DFT results

crystal & system & method & remark & result \\
\hline
F at the asymmetric 52.2° grain boundary (3 -4 0)/(2 -11 10) (Σ75) in CsCl-type RuAl & lowest arrangement found, 3.0 solute atoms per nm² & LAK + Landauer transport & the same calculation in r2SCAN missed its lab check on pure metals' clean boundaries; the solute changed the boundary's structure; without spin, though a magnetic state lies lower & increase in resistance-area product over the clean boundary 0.82 fΩ m²; resistance-area product 2.23 fΩ m²; mean electron reflection probability for incidence from the (3 -4 0) grain 75.1 %; mean electron reflection probability for incidence from the (2 -11 10) grain 75.2 %; areal Landauer conductance 0.3369 ×10¹⁵ S/m² \\
S at the Σ9 (221)[1-10] symmetric tilt grain boundary in fcc Ir & substituting for Ir, 2.25 solute atoms per nm² & PBEsol+SOC + Landauer transport & the same calculation in r2SCAN missed its lab check on pure metals' clean boundaries; may not be converged & increase in resistance-area product over the clean boundary 0.059 fΩ m²; resistance-area product 0.730 fΩ m²; average reflection probability R 57.8 %; areal Landauer conductance 0.7910 ×10¹⁵ S/m² \\
C-doped (10-11)[1-210] symmetric tilt grain boundary in hcp Ru & interstitial, 7.6 solute atoms per nm² & LAK + Landauer transport & the same calculation in r2SCAN missed its lab check on pure metals' clean boundaries; the solute changed the boundary's structure; may not be converged & increase in resistance-area product over the clean boundary 0.383 fΩ m²; resistance-area product 0.671 fΩ m²; average reflection probability R 52.2 %; areal Landauer conductance 0.7776 ×10¹⁵ S/m² \\
Ag at the Σ5 (210)[001] symmetric tilt grain boundary in fcc Cu & substituting for Cu, 3.5 solute atoms per nm² & LAK + Landauer transport & the same calculation in r2SCAN missed its lab check on pure metals' clean boundaries & increase in resistance-area product over the clean boundary 0.053 fΩ m²; resistance-area product 0.200 fΩ m²; average reflection probability R 18.7 %; areal Landauer conductance 0.9380 ×10¹⁵ S/m² \\
ruthenium incorporated on the nickel sublattice at the Σ5 (310) symmetric tilt grain boundary about [001] in CsCl-type NiAl & 1.29 solute atoms per nm² & LAK + Landauer transport & the same calculation in r2SCAN missed its lab check on pure metals' clean boundaries; may not be converged & increase in resistance-area product over the clean boundary 0.032 fΩ m²; resistance-area product 0.627 fΩ m²; average reflection probability R 38.5 %; areal Landauer conductance 0.6139 ×10¹⁵ S/m² \\
interstitial C at the asymmetric 35.4° grain boundary (1 -4 1)/(-11 -4 5) (Σ27) in fcc Rh & site ranked 41 of 129 from the most stable by a learned potential, 1.09 solute atoms per nm² & PBEsol + Landauer transport & the same calculation in r2SCAN missed its lab check on pure metals' clean boundaries & increase in resistance-area product over the clean boundary 0.024 fΩ m²; resistance-area product 0.480 fΩ m²; mean electron reflection probability for incidence from the (1 -4 1) grain 53.0 %; mean electron reflection probability for incidence from the (-11 -4 5) grain 52.6 %; areal Landauer conductance 1.102 ×10¹⁵ S/m² \\
Mn substituting for Cu at the (211) twin boundary in θ-CuAl2 & 1.36 solute atoms per nm² & r2SCAN + Landauer transport & this method missed its lab check on pure metals' clean boundaries; may include another fault beside the boundary; what a magnetic solute adds depends strongly on the functional; the functionals differ on the solute's moment; may not be converged & increase in resistance-area product over the clean boundary 0.083 fΩ m²; resistance-area product 0.997 fΩ m²; average reflection probability R 48.7 %; areal Landauer conductance 0.4882 ×10¹⁵ S/m² \\
P replacing Si at a (110) twin boundary in NiSi (MnP-type) & 2.94 solute atoms per nm² & LAK + Landauer transport & the same calculation in r2SCAN missed its lab check on pure metals' clean boundaries; may not be converged & increase in resistance-area product over the clean boundary 0.080 fΩ m²; resistance-area product 1.27 fΩ m²; average reflection probability R 43.2 %; areal Landauer conductance 0.3403 ×10¹⁵ S/m² \\